First-principles data

r2SCAN gives ErMnNi4 (space group F-43m) a spectral width of the hyperbolic region of 0.00 eV, a C* of 9, a lightness in CIE L*a*b* colour space of 84, a colour coordinate a* of 0.00, a CIE 1976 colour parameter b* of 9 and a minimum plasma frequency over polarization directions of 3.64 eV.